Computed values

r2SCAN+rVV10 predicts that the hafnium tantalum selenide Hf2TaSe6 (space group R-3) has a mean atomic volume of 24.0 Å³ per atom. HSE06 gives the zirconium cobalt nickel germanide Zr2CoNi3Ge3 (space group Amm2) a mean atomic volume of 14.1 Å³ per atom.